Computed values

formula; space group; system; lab value; method; remark; conduction band minimum below the vacuum level [eV]
NH₄AlF₄; P4₂/mbc; (1 0 0) slab, terminated by F over H, from the bulk band edges; -; HSE06; -; 1.01
CaSrSi; Pnma; (0 0 1) slab, terminated by Sr over Si, from the bulk band edges; -; HSE06; -; 1.71
Tl2CO3; C2/m; (001) surface, ending in O over Tl, from the bulk band edges; -; HSE06; -; 2.59
Pd₃CaBa₂O₆; Fmmm; (0 0 1) slab, terminated by half a plane of Ba over 2 O, from the bulk band edges; -; HSE06; -; -0.13
ScNiLa₂O₆; P2₁/c; (1 1 1) slab, terminated by 4 O over O, from the bulk band edges; -; r2SCAN+U; -; 5.09
HgTlAsS₃; Cmce; (1 1 1) slab, terminated by S over TlS, from the bulk band edges; -; HSE06; -; 3.70
Zn₂CaP₂; P3̄m1; (101̄2) slab, terminated by P over Zn, from the bulk band edges; -; HSE06; -; 3.22
SnFeF₄; P1̄; (1 0 1) slab, terminated by F over Fe, from the bulk band edges; -; r2SCAN+U; -; 2.85
SnCuF₆; P1̄; (0 3 2) slab, terminated by 3 F over CuSn, from the bulk band edges; -; r2SCAN; -; 7.18
K3AuSn4; Pmmn; (010) surface, ending in K over Sn, from the bulk band edges; -; r2SCAN; -; 1.46
Cu2ZnSiTe2Se2; Fmm2; (111) surface, ending in half a plane of Zn over Se, from the bulk band edges; -; r2SCAN; -; 4.67
MnP₂O₇; P2₁/c; (0 1 0) slab, terminated by O over O, from the bulk band edges; -; r2SCAN+U; -; 6.50
stannite CdCu₂SiTe₄; -; (1 1 0) slab, terminated by CdSiTe₂ over Te, from the bulk band edges; -; HSE06; -; 3.93
Cu₃TeS₃Cl; R3m; (112̄0) slab, terminated by half a plane of S over Cu, from the bulk band edges; -; r2SCAN; -; 4.33
IrCoCa₃O₆; R3̄c; (101̄1) slab, terminated by O over CaCo, from the bulk band edges; -; HSE06; -; 2.95
FeTe; Cmme; (0 0 1) slab, terminated by Te over 2 Fe, from the bulk band edges; -; HSE06; -; 4.05
ScSbTe₃; Pnma; (1 0 2) slab, terminated by Sb (out of SbTe₃) over Te, 2 Te (out of SbTe₃), Sc and Te, from the bulk band edges; -; r2SCAN+rVV10; -; 3.69
Y₂Ba₂O₅; C2/m; (0 0 1) slab, terminated by half a plane of O over Ba, from the bulk band edges; -; r2SCAN; -; -0.48
PaK₂F₇; C2/c; (2 0 1̄) slab, terminated by half a plane of F over F, from the bulk band edges; -; HSE06; -; 3.44
ZnMn3O7; R-3; (10-14) surface, ending in O over O and Mn, from the bulk band edges; -; r2SCAN+U; -; 5.86
BaGe4O9; P321; (10-10) surface, ending in GeO2 over GeO2, from the bulk band edges; -; HSE06; -; 4.16
LaCuOS; P4/nmm; (102) surface, ending in CuO over LaS, from the bulk band edges; -; r2SCAN; -; 1.95
C20H26O16Zn2; P-1; (1-10) surface, ending in CH2O (out of CH3O2) over C2H2, from the bulk band edges; -; HSE06; -; 2.86
InCa₂LiGe₂; Pnma; (1 0 1) slab, terminated by Li over LiGe, from the bulk band edges; -; r2SCAN; -; 2.96
stannite HgCu₂SiTe₄; I4̄2m; (1 1 0) slab, terminated by half a plane of Cu over Te, from the bulk band edges; -; r2SCAN+rVV10; -; 4.68
Au₃Y₃Sb₄; I4̄3d; (2 1 1) slab, terminated by Sb over Y, from the bulk band edges; -; HSE06; -; 3.65
PrSc₃B₄O₁₂; C2/c; (1 0 2̄) slab, terminated by half a plane of B₄O₁₂ over PrSc₃, from the bulk band edges; -; HSE06; 4f levels left out; 2.14
Magnéli phase Ti₉O₁₇; -; (0 0 1) slab, terminated by O over Ti₂O, from the bulk band edges; -; r2SCAN+U; -; 3.53
LaCuZnP2; P3m1; (10-12) surface, ending in P over Zn, from the bulk band edges; -; r2SCAN; -; 3.85
BaRh2Si9; C2/c; (001) surface, ending in Si over 2 Si, from the bulk band edges; -; r2SCAN; -; 4.38
Au₂Cs₃Br₁₁; P2₁/c; (0 1 0) slab, terminated by Br over half a plane of Br, Br, Cs, Br, Br, Au, half a plane of Br and Cs, from the bulk band edges; -; HSE06; -; 5.91
beta-SnS; Cmcm; (131) surface, ending in Sn over S, from the bulk band edges; SnS (Pnma): electron affinity = 3.65 eV (single crystal, 300 K, XPS and IPES); HSE06; -; 3.97